An O atom (bonded to 2 In and 2 Ga; 3.38 Å from the defect) at an O vacancy (charge 0; the missing O was bonded to 1 In, 1 Ga and 2 Zn; nearest metals In at 1.4 Å, Zn at 1.8 Å, Zn at 2.6 Å, Ga at 3.0 Å and Ga at 3.6 Å) in amorphous phase of In-Ga-Zn-O with 3:1:2 cation stoichiometry was studied in r²SCAN (remark: such values missed their lab check; a learned potential made the glass), where its ¹⁷O quadrupole coupling C_Q (eQV_zz/h) equals -3.90 MHz and its EFG asymmetry parameter η equals 0.74. Within r²SCAN, an In atom (bonded to 5 O; to 6 O without the defect; 3.20 Å from the defect) at an O vacancy holding two H (charge 0; as two H on metals; the missing O was bonded to 2 In and 1 Zn; nearest metals In at 2.1 Å, In at 2.5 Å, Zn at 2.5 Å, Zn at 2.6 Å and Zn at 3.7 Å) in low-density amorphous InGaZnO$_{4}$ (4.75 g/cm³) (remark: such values missed their lab check, which had only other elements; a learned potential made the glass) is found to have a quadrupole coupling constant C_Q of ¹¹⁵In of 109 MHz and an EFG asymmetry parameter η of 0.61. Within LAK + defect scattering theory, interstitial H in PtSi (Pnma) (remark: not checked against measurements; the crystal distorts easily, so it may depend on the cell; may depend on the cell's size; may not be converged with the cell's size) is found to have a Δρ$_{0}$,avg/c in the dilute limit of 19.4 μΩ cm per at.%. The stacking fault with Zhdanov notation (3,3) on (0001) in SiC (P6$_{3}$mc, #186) (4H polytype, stacking in Zhdanov notation, counted towards the silicon face) was studied in HSE06 on r2SCAN geometries, where its −eΔφ across the fault, going toward the cation face (φ = electrostatic potential) equals -0.128 eV. Si–C scission (cluster: SiF$_{3}$-CH$_{3}$, model for: low-k OSG, etchant: aq. HF$_{2}$⁻) (2 additional explicit water molecules, 1 M etchant, associative mechanism) was studied in ωB97M-V/C-PCM//B3LYP-D4 (remark: this method missed its lab check), where its Δ‡G at 25 °C (greatest increase from the reactants or any preceding local minimum) equals 120.5 kJ/mol and its log₁₀(k$_{TST}$/s⁻¹) per bond (25 °C, [etchant] = 1 M) equals -8.3. Within RPBE//rev-vdW-DF2, the reaction Ta(HN(CH3)2)(N(CH3)2)2N* → Ta(N(CH3)2)2N* + HN(CH3)2* on N-terminated ε-TaN(10-11) is found to have an activation energy (E$_{a}$) relative to the adsorbed reactant state of 0.41 eV. the reaction RuO(chd)* → Ru(chd)* + O* on Ru(0001) (chd: 1,3-cyclohexadiene) was studied in harmonic transition-state theory on RPBE//rev-vdW-DF2 (remark: the barrier may be far too high, as the path may not begin at the reactant's lowest pose), where its 200 °C forward rate constant, log10(k/s⁻¹) equals 13.0, its 300 °C forward rate constant, log10(k/s⁻¹) equals 13.1, its 400 °C forward rate constant, log10(k/s⁻¹) equals 13.1 and its 300 °C reverse rate constant per site at unit coverages, log10(k/s⁻¹) equals 6.9. SiFI2⁻ formation by electron attachment to gas-phase SiFClI2 with loss of a neutral chlorine atom was studied in B2GP-PLYP-D3(BJ)//ωB97X-D3(BJ) (remark: not checked against measurements), where its 0 K thermochemical limit for the reaction equals 1.43 eV. Within transition-state theory on optB88-vdW//r2SCAN+rVV10, the reaction C5H13O2Si* + H2O → C5H14O3Si + H* at a full inhibitor layer of trimethoxy(propyl)silane (bound by Si(nPr)(OMe)3 → SiC5H13O2* + CH2O* + ½ H2; 2.0 per nm²) on bare W(110) (1.48 nm² cell, gas at 10 Pa) (remark: r2SCAN+rVV10 missed its lab check on layers' densities and losses; a lower path may exist; other bonds change too; the loss may only thin the layer; the reference surface relaxed to a lower form; with estimated vibrations) is found to have a lg(r$_{net}$ / s⁻¹) per site, competing pathways excluded, T = 150 °C of -8.8, a lg(r$_{net}$ / s⁻¹) per site, competing pathways excluded, T = 250 °C of -7.0, a lg(r$_{net}$ / s⁻¹) per site, competing pathways excluded, T = 350 °C of -5.7 and a lg(r$_{net}$ / s⁻¹) per site, competing pathways excluded, T = 450 °C of -4.8. The reaction [C6H6N]* + Ru(C6H6)(chd) → [C6H6N]Ru(C6H6)* + chd (Ru(C6H6)(chd) = (benzene)(1,3-cyclohexadiene)ruthenium) at a full inhibitor layer of aniline (bound by aniline → C6H6N* + ½ H2; 4.5 per nm²), less one molecule per cell, on clean TiN(100) (cell footprint 1.78 nm²) was studied in rev-vdW-DF2//r2SCAN+rVV10 (remark: not checked against measurements; a spectator ligand has slipped on or left its metal; the separated products may be too high), where its reaction energy from the separated reactants to the separated products equals 1.22 eV. a Si dangling bond (backed by one Ge, one O and one Si) near the interface of HfO2/SiO2 on Si0.75Ge0.25(001) strained to Si (0.6 Å into the Si0.75Ge0.25 from interface 1, the upper (001) face of Si0.75Ge0.25 against SiO2, total charge 0, reaction: Si-H + NH3 → Si-NH2 + H2) was studied in RPBE (remark: one path at one site in one model; an end point may not be fully relaxed; the products have a lower arrangement; not checked against measurements), where its E$_{a}$,rev equals 0.94 eV and its reaction energy equals 2.80 eV. Within rev-vdW-DF2, phosphorus replacing one aluminum atom in the outermost layer of the (110) surface of RhAl terminated by aluminum and rhodium (remark: this method missed its lab check on pure metals) is found to have a P-on-Al defect formation energy E$_{f}$ (chemical potentials: gas-phase PH$_{3}$ − 3/2 H$_{2}$ for P, elemental solid for Al) of 0.32 eV and a seg. energy (ref. like site at depth 4.3 Å, negative favors this site) of -1.44 eV. Within transition-state theory on RPBE//r2SCAN+rVV10, the etch step (*Ge)2GeF2 → the surface without it + GeF2(g) (GeF2 leaving; once the site has reacted with 1 F2) on Si$_{0.5}$Ge$_{0.5}$(100) 2×1 with a single F bonded to each dimer atom (simulation cell with a 1.22 nm² cross-section parallel to the surface) (remark: r2SCAN+rVV10 missed its lab check on barriers; one random arrangement of the alloy; the products lie above the transition state) is found to have a log10 of the first-order rate constant k (s⁻¹) for crossing the barrier at 25 °C of 0.4, a log10 of the first-order rate constant k (s⁻¹) for crossing the barrier at 250 °C of 6.4 and a log10 of the first-order rate constant k (s⁻¹) for crossing the barrier at 600 °C of 9.6. Within scalar-relativistic Hartree-Fock, an isolated pair of neutral Y and Rh atoms (lowest electronic state found, spin-unrestricted) (remark: unlike r2SCAN's) is found to have a net number of unpaired electrons at 0.35 Å of 2, a net number of unpaired electrons at 0.4 Å of 0.00, a net number of unpaired electrons at 0.45 Å of 4 and a net number of unpaired electrons at 0.7 Å of 0.00. O atom loss from gaseous OsOCl to form OsCl was studied in CCSD(T)//ωB97X-D3(BJ) (remark: not checked against measurements; some of this molecule's thresholds have a large triples correction), where its D_0 equals 6.13 eV. The reaction Ga(THF)* + 3 F* → Ga vacancy + GaF3(THF)(g) at a top Ga atom (originally bonded to 3 F and 2 O) on fluorinated β-phase Ga$_{2}$O$_{3}$(010) with 11.6 F per square nanometre (simulation cell with a 1.37 nm² cross-section parallel to the surface) was studied in rev-vdW-DF2//r2SCAN+rVV10 (remark: not checked against measurements; the surface is metastable, as it has a lower form), where its E$_{des}$ of the etch product equals 4.27 eV. the gas-phase unimolecular decomposition of the SnBrI$_{3}$ cation to SnBrI$_{2}$ + I⁺ was studied in ωB97M-V//ωB97X-D3(BJ) (remark: not checked against measurements), where its D(0 K) equals 3.23 eV. Within r²SCAN, the point defect Cu$_{i}$ in Ti$_{2}$AlC (P6$_{3}$/mmc, #194) (remark: not checked against measurements) is found to have a Cu defect formation energy (reference: elemental bulk Cu) of 0.25 eV. The Ge$_{Si}$–V$_{Si}$ pair in β-Si$_{3}$N$_{4}$ (most stable configuration of each charge state) was studied in r²SCAN (remark: not checked against measurements), where its relaxation volume of the defect with charge -1, electron chemical potential at the VBM equals 2.4 Å^3 and its relaxation volume in charge state -1 with the Fermi level at the conduction band minimum equals 0.1 Å^3. Within rev-vdW-DF2//r2SCAN+rVV10, COS adsorbed on a free monolayer of MoS2 (coverage 0.72 per nm², intact) (remark: not checked against measurements) is found to have an adsorption energy, defined as E(adsorbate/surface) − E(surface) − E(free adsorbate) of -0.20 eV. A Ga atom (bonded to 4 O; to 5 O without the defect; 2.41 Å from the defect) at an O vacancy (charge 0; the missing O was bonded to 2 In and 2 Ga; nearest metals In at 2.1 Å, In at 2.1 Å, Ga at 2.1 Å, Ga at 2.4 Å and In at 3.5 Å) in amorphous phase of In-Ga-Zn-O with 3:2:1 cation stoichiometry was studied in LAK on r2SCAN geometries (remark: such values missed their lab check; a learned potential made the glass), where its C_Q(⁷¹Ga) equals 27.8 MHz. The reaction O-H* + MoOF4 → O-MoOF3* + HF at a full inhibitor layer of (dimethylamino)trimethylsilane (bound by SiMe3(NMe2) + H* → SiC3H9* + C2H7N; 2.8 per nm²), less one molecule per cell, on a-SiO$_{2}$ with an OH site density of 4.1 sites/nm² (cell footprint 1.45 nm², gas pressure set to 10 Pa) was studied in transition-state theory on r2SCAN+rVV10 (remark: not checked against measurements; one patch of a glass that a learned potential made; the slab has a lower form; with estimated vibrations), where its Arrhenius activation energy at 400 °C, relative to the adsorbed state equals 1.00 eV, its log10 of the pre-exponential factor for the reaction from the adsorbed state in s⁻¹ at 400 °C equals 13.2, its log10(k/s⁻¹) from the adsorbed state at 400 °C equals 5.7, its log10 of the backward rate constant (s⁻¹) at 400 °C equals 7.9, its E$_{a}$,des of the gaseous product at 400 °C (Arrhenius) equals 0.71 eV and its log10 of the product desorption prefactor in s⁻¹ (400 °C) equals 15.1. Within ωB97M-V/SMD//B3LYP-D4, the second intermediate in the aqueous cleavage of the In-O bond of In(OH)2(H2O)-OZn(OH)(H2O)2 (a cluster model of an oxide of In, Ga, Zn or Sn, such as IGZO or ITO) by HCl (3 further explicit waters, etchant at 1 mol/L, its parts already together, a path on which the metal first binds the new group; at this point: with the bond whole and a new group other than water on the metal) is found to have a Wiberg bond order (WBO) of the indium–oxygen bond to the leaving group of 0.17, a charge of the central In in Knizia's intrinsic atomic orbital scheme of 1.46 e, a net atomic charge of the leaving O from IAO population analysis of -0.81 e and a Wiberg bond order of the new In–Cl bond of 0.66. Within r²SCAN, N on Si's site next to interstitial C in diamond cubic Si (Fd-3m) (charge -1, C1 symmetry, local vibrational mode: the 4th highest of 5) is found to have a Δω$_{harm}$ (¹²C→¹³C at defect C) of -19.2 cm-1. Within DD-PBE0, one added water molecule (whole or as two hydroxyls) in amorphous Ga-Zn oxide (Ga:Zn = 5:1) (at a site beside a void where it rests at charge 0 as two hydroxyls, with O bonded to Ga at 1.90 Å, Ga at 1.93 Å, Zn at 2.18 Å, and O bonded to Ga at 1.89 Å, Fermi level at the conduction band minimum, against water vapour) (remark: a learned potential made the glass; not checked against measurements, and a related check on crystals missed; without dispersion; one site in one model; includes a lasting rearrangement of the glass) is found to have an E^f (q = 0) of -0.68 eV. Al_In + H near the a-Al$_{2}$O$_{3}$/bixbyite-In$_{2}$O$_{3}$(001) interface (3.7 Å past interface 1 into the bixbyite In$_{2}$O$_{3}$) was studied in HSE06 (remark: one site in one model; not checked against measurements), where its E$_{bind}$ referenced to a free H atom (Fermi energy at the VBM of bixbyite-phase In$_{2}$O$_{3}$, positive if favorable) equals 5.21 eV, its H removal energy referenced to the free atom at E$_{F}$ = (E$_{c}$ + E$_{v}$)/2 of bixbyite In$_{2}$O$_{3}$ (positive if bound) equals 3.91 eV and its H binding energy E$_{b}$ (free-atom reference, positive if bound, E$_{F}$ at the bixbyite In$_{2}$O$_{3}$ CBM) equals 2.61 eV. Within r2SCAN+rVV10, butylphosphonic acid adsorbed on a-HfO$_{2}$ with an OH site density of 6.7 sites/nm² (cell footprint 1.19 nm²) (remark: one patch of a glass that a learned potential made) is found to have a change in the surface-normal dipole moment per cell on adsorption, positive if its positive end is on the vacuum side of 0.18 e Å, a ZPE correction to the adsorption energy of 0.02 eV and an entropy of adsorption in the harmonic approximation at 250 °C and 1 bar of -244 J/(mol K). a near-interface Si DB (three Si back bonds) with extra H in Al$_{2}$O$_{3}$/Si(001) (0.6 Å deep in Si, interface 2, bottom Si(001)/Al$_{2}$O$_{3}$ interface) was studied in r²SCAN (remark: one site in one model; this method missed its lab check), where its Si–H bond length in charge state 0 equals 1.495 Å, its harmonic ν(Si-H) at charge state 0 equals 2138 cm-1, its Si-H stretching-mode wavenumber including anharmonicity, charge state 0 equals 2065 cm-1, its harmonic Si-D bond-stretching wavenumber, charge state q = 0 equals 1538 cm-1 and its anharmonic Si-D LVM wavenumber, q = 0 equals 1500 cm-1. a freestanding (101)-oriented ZrO$_{2}$ thin film 12 cation layers thick, cut from the ferroelectric orthorhombic Pca2_1 phase (polar along c, 1×2 lateral cell, O²⁻ excess on the positive face and equal deficit on the negative face, each 1 per 74 Å²) was studied in r2SCAN+rVV10 (remark: not checked against measurements; rough, as the bare film leaves this phase), where its formation energy per surface charge pair, referenced to the bare film (negative values are favorable) equals -1.169 eV. the gas-phase reaction [GaCl2I]2 → 2 GaCl2I was studied in a collision-limit estimate on ωB97M-V//PBE0-D3(BJ) (remark: not checked against measurements), where its log₁₀ of the upper-bound high-pressure-limit rate coefficient in s⁻¹ at 200 °C equals 9.1, its log₁₀ of the upper-bound high-pressure-limit rate coefficient in s⁻¹ at 300 °C equals 10.9 and its log₁₀ of the upper-bound high-pressure-limit rate coefficient in s⁻¹ at 400 °C equals 12.1. An O atom (bonded to 2 In and 2 Zn; 3.88 Å from the defect) at an O vacancy holding one H (charge +1; as H on metal; the missing O was bonded to 1 In and 2 Zn; nearest metals Zn at 1.9 Å, In at 2.1 Å, Zn at 2.4 Å, Zn at 3.0 Å and Zn at 3.0 Å) in amorphous phase of In-Ga-Zn-O with 1:3:6 cation stoichiometry was studied in r²SCAN (remark: such values missed their lab check; a learned potential made the glass; the sign means little, as η is near 1), where its ¹⁷O quadrupole coupling C_Q (eQV_zz/h) equals -2.24 MHz and its EFG asymmetry parameter η equals 1. the conversion of Al(CH$_{3}$CH(CH$_{2}$)CH$_{3}$)2* and TiBr$_{4}$* to Al(CH$_{3}$CH(CH$_{2}$)CH$_{3}$)2Br* and TiBr$_{3}$* on aluminum-terminated γ-TiAl(110) was studied in rev-vdW-DF2 (remark: this method missed its lab check; the program warned about an electronic state; close to its periodic image, so may depend on the cell's size; a lower minimum lies just before the saddle), where its activation energy relative to the separately adsorbed reactants equals 0.25 eV.